Simulation summary

| Compound | Symmetry | Functional | Direct absorption onset at α = 1 μm⁻¹ [eV] | Calculated onset energy in excess of the band gap Eg [eV] | Direct absorption onset at α = 10 μm⁻¹ [eV] | Direct absorption coefficient at 589 nm [per μm] | Photovoltaic efficiency limit of a 0.5 μm film from direct optical transitions [%] |
|---|---|---|---|---|---|---|---|
| Co₃MgP₈O₂₄ | C2, no. 5 | r2SCAN+U shifted to the HSE06 gap | 5.64 | 0.70 | 8.69 | 0.00 | 0.0 |
| Na₄UO₁₁C₃ | P-3c1, no. 165 | r2SCAN shifted to the HSE06 gap | 4.27 | 0.00 | 4.95 | 0.00 | 0.0 |
| Na5TcO4F2 | Amm2 | r2SCAN shifted to the HSE06 gap | 2.96 | 0.03 | 3.19 | 0.00 | 5.0 |
| BaTaSbO6 | P-31c | r2SCAN shifted to the HSE06 gap | 5.16 | 0.54 | 5.68 | 0.00 | 0.0 |
| C₈H₆Br₂CdN₄ | Cmcm, no. 63 | r2SCAN+rVV10 shifted to the HSE06 gap | 3.15 | 0.36 | 4.34 | 0.00 | 3.5 |
| double perovskite TiNiLa₂O₆ | - | r2SCAN+U shifted to the HSE06 gap | 4.63 | 0.08 | 4.74 | 0.00 | 0.0 |
| VSrLi₂Cl₆ | R3, no. 146 | r2SCAN+U shifted to the HSE06 gap | 4.55 | 0.09 | 6.90 | 0.00 | 0.0 |
| Cs3Pb2F7 | I4/mmm | r2SCAN shifted to the HSE06 gap+SOC | 3.30 | 0.00 | 4.65 | 0.00 | 2.2 |
| Fe(CO3)(O2) | P1 | r2SCAN+U+rVV10 shifted to the HSE06 gap | 2.99 | 0.03 | 3.45 | 0.00 | 4.4 |
| Al₃LaCaO₇ | P2₁, no. 4 | r2SCAN shifted to the HSE06 gap | 6.22 | 0.22 | 6.93 | 0.00 | 0.0 |
| NpTl₂NaCl₆ | C2/m, no. 12 | r2SCAN+rVV10 shifted to the HSE06 gap | 3.71 | 0.69 | 4.61 | 0.00 | 1.2 |
| HfGe₂F₈ | C2/m, no. 12 | r2SCAN+rVV10 shifted to the HSE06 gap | 6.21 | 0.12 | 6.25 | 0.00 | 0.0 |
| Cu₃ZnP₄O₁₄ | P2₁/c, no. 14 | r2SCAN shifted to the HSE06 gap | 3.95 | 0.02 | 4.40 | 0.00 | 0.0 |
| C₁₂H₁₀CuN₄O₄ | P2₁/c, no. 14 | r2SCAN+rVV10 shifted to the HSE06 gap | 4.40 | 0.90 | 4.48 | 0.00 | 0.1 |
| C₁₆H₁₅N₅O | P-1, no. 2 | r2SCAN+rVV10 shifted to the HSE06 gap | 3.72 | 0.10 | 4.68 | 0.00 | 0.4 |
| Cr2(PO4)Br | P21/c | r2SCAN+U shifted to the HSE06 gap | 3.59 | 0.03 | 5.62 | 0.00 | 0.7 |